Computed values

Compound	System	Method	Remark	Zero-point correction to the activation barrier (from the adsorbed state) [eV]	Zero-point correction to the adsorption energy before reaction [eV]
α-cristobalite SiO2(101) with 4.9 single Si-OH groups per nm²	reaction O-Co(C5H5)* + MeOH → O-Co(OMe)* + CpH (co-reactant's ligand exchange; following O-H* + CoCp2 → O-Co(C5H5)* + CpH; the grafted Co is bonded to one O and one OH of the surface), 1.63 nm² surface cell	r2SCAN+rVV10	its electronic state is in doubt; the reference surface isn't in its lowest form; the reference surface relaxed to a lower form	-0.18	0.10